First-principles data

SrAuGe3 [I4mm] was studied in rSCAN, where its average DOS within approximately ±0.2 eV of the Fermi level equals 0.228 states/eV per atom.
BaSrZn [F4̄3m] was studied in rSCAN, where its average DOS within approximately ±0.2 eV of the Fermi level equals 1.432 states/eV per atom and its average Fermi velocity equals 2.888 10⁵ m/s.
Within MS-B86bl, SrPd3Au2 [P6/mmm] is found to have an average DOS within approximately ±0.2 eV of the Fermi level of 0.649 states/eV per atom.
SrTaIr [P4/nmm] was studied in r²SCAN, where its average DOS within approximately ±0.2 eV of the Fermi level equals 0.667 states/eV per atom, its direction-averaged ω_p equals 3.893 eV, its Drude plasma frequency for light polarized in the basal plane equals 4.658 eV, its ħω_p,c equals 1.439 eV, its ρ_0λ averaged over transport directions equals 16.42 10⁻¹⁶ Ω m² and its ρ_0λ within the basal plane equals 11.46 10⁻¹⁶ Ω m².
Within r2SCAN+D3(BJ)+SOC, Heusler HfPd2Sn [Fm-3m] (+1.6% biaxial strain in the (001) plane) is found to have an average DOS within approximately ±0.2 eV of the Fermi level of 0.366 states/eV per atom, an average Fermi velocity of 5.431 10⁵ m/s, a strain energy per atom of -0.766 meV per atom and an avg. in-plane stress (+ = tension) of -0.241 GPa.
Within r²SCAN, vanadium disilicide [Cmcm] is found to have an average DOS within approximately ±0.2 eV of the Fermi level of 0.454 states/eV per atom.
Within PBEsol, Hf₃MoC₄ [Pm3̄m] is found to have an average DOS within approximately ±0.2 eV of the Fermi level of 0.347 states/eV per atom, an isotropic shear modulus μ (Hill approximation) of 196.0 GPa, a Young's modulus (Voigt–Reuss–Hill average) of 475.5 GPa, a C11 of 586.4 GPa, a C12 of 120.9 GPa and a C44 of 174.7 GPa.
PtCd₅ [P6̄2m] (on the lattice of PtAg5) was studied in v2-sregTM, where its average DOS within approximately ±0.2 eV of the Fermi level equals 0.262 states/eV per atom.
Pt₆AgSb [Fm3̄m] was studied in r²SCAN, where its average DOS within approximately ±0.2 eV of the Fermi level equals 0.694 states/eV per atom.
ScNiRhSi2 [I-4m2] was studied in AM05, where its average DOS within approximately ±0.2 eV of the Fermi level equals 0.597 states/eV per atom.
RhIr₄Al₅ [P4/mmm] was studied in vdW-DF3-opt2, where its average DOS within approximately ±0.2 eV of the Fermi level equals 0.227 states/eV per atom.
Within SCAN, CaPdAu₆ [I4/mmm] is found to have an average DOS within approximately ±0.2 eV of the Fermi level of 0.254 states/eV per atom.